Simulation summary

HSE gives wurtzite-derived Mg2SbN3 a calculated direct gap Eg^dir of 2.77 eV, a bandgap calculated with spin–orbit coupling (SOC) of 2.77 eV, a crystallographic density Dx of 4.38 g/cm3 and an energy above the lowest-energy combination of other phases of 43 meV per atom.
HSE predicts that monoclinic SnCdCu2Se2S2 (C2) has a calculated direct gap Eg^dir of 0.95 eV, a crystallographic density Dx of 5.21 g/cm3 and an energy above the lowest-energy combination of other phases of 3 meV per atom.
r²SCAN gives triclinic Ni5Li2O9 (P1) a calculated direct gap Eg^dir of 0.64 eV.
HSE gives monoclinic WLaBO6 (P2_1) a calculated direct gap Eg^dir of 5.89 eV, a bandgap calculated with spin–orbit coupling (SOC) of 5.52 eV, a crystallographic density Dx of 6.18 g/cm3 and an energy above the lowest-energy combination of other phases of 13 meV per atom.
HSE predicts that cubic Mg3As2 (Ia-3) has a calculated direct gap Eg^dir of 2.05 eV. Experimentally, it has a band gap of 2.6 eV (cubic).
HSE predicts that trigonal Ti2PbO6 (P-31m) has a calculated direct gap Eg^dir of 2.84 eV.
HSE predicts that hexagonal Cs2S2O6 (P6_3mc) has a calculated direct gap Eg^dir of 6.95 eV and a bandgap calculated with spin–orbit coupling (SOC) of 6.95 eV.
r2SCAN+U+rVV10 predicts that monoclinic Ni2TeO3Cl2 (P2_1/m) has a calculated direct gap Eg^dir of 2.89 eV and a bandgap calculated with spin–orbit coupling (SOC) of 2.74 eV.